DFT results

[HSE06] Pd₂Au₈Ag intermetallic, thin (110)-oriented layer, about 8 Å thick (on the ordered crystal's own axes), with Hg for the outermost Au: calculated E_gap = 0.00 eV
[HISS] cadmium zinc oxide (CdZnO₂) (No. 33): calculated E_gap = 2.44 eV